foordite SnNb2O6 by DFT-r2SCAN => crystal density 5.67 g/cm³, energy relative to the most stable decomposition products -29 meV per atom, cohesive energy of the solid 6.27 eV/atom
RuTe2 (space group Pa-3), no spin by r2SCAN+rVV10 => crystal density 8.96 g/cm³, cohesive energy of the solid 4.31 eV/atom; vs experimental value: RuTe2 (pyrite, Pa-3): density 9.066 g/cm³